First-principles data

Q: What does PBEsol with spin–orbit coupling give for Y$_2$Ga$_2$Te (space group R-3m, no. 166)?
A: The bulk resistivity at room temperature is 30 μΩ·cm.

Task: estimate the PBEsol with spin–orbit coupling result for SrPtSi (space group P2$_1$3, no. 198).
Answer: bulk resistivity at room temperature 29 μΩ·cm

Task: estimate the DFT (r2SCAN) result for LaAg2 (space group Imma).
Answer: bulk resistivity at room temperature 45 μΩ·cm

Task: estimate the DFT (r2SCAN) result for Nb$_{10}$Ge$_7$ (space group P-31m, no. 162).
Answer: bulk resistivity at room temperature 86 μΩ·cm

Task: estimate the DFT-PBEsol result for Sr2FeO4 (space group I4/mmm).
Answer: bulk resistivity at room temperature 62 μΩ·cm

Task: estimate the DFT (r2SCAN) result for CaAu$_5$ (space group F-43m, no. 216).
Answer: bulk resistivity at room temperature 31 μΩ·cm

Task: estimate the DFT (r2SCAN) result for Ti$_3$Ir$_2$Ga$_3$ (space group P-62m, no. 189).
Answer: bulk resistivity at room temperature 86 μΩ·cm

Q: What does DFT (r2SCAN) give for BaPd$_2$As$_2$ (space group P4/mmm, no. 123)?
A: The bulk resistivity at room temperature is 27 μΩ·cm.

Task: estimate the DFT (r2SCAN) result for ErPd₃S₄ (space group Pm3̄n).
Answer: bulk resistivity at room temperature 97 μΩ·cm

Task: estimate the DFT (r2SCAN) result for LaRu$_3$B$_2$ (space group P6/mmm, no. 191).
Answer: bulk resistivity at room temperature 37 μΩ·cm

Q: What does DFT-PBEsol give for FeCoB (space group Fmmm, no. 69)?
A: The bulk resistivity at room temperature is 16 μΩ·cm.

Q: What does DFT (r2SCAN) give for Ca$_3$CuAg (space group P2$_1$/m, no. 11)?
A: The bulk resistivity at room temperature is 22 μΩ·cm.